Simulation summary

DFT (r2SCAN) predicts that triclinic Na2AsPS4 [P1, triclinic] has a mean electronic relative permittivity of 4.864 and a long-wavelength refractive index (mean over directions) of 2.205.
r2SCAN+D3(BJ) predicts that cubic BaSrMgMoO6 [F-43m, cubic] has a mean electronic relative permittivity of 4.485, a long-wavelength refractive index (mean over directions) of 2.118 and a birefringence (extraordinary less ordinary index) of 0.000.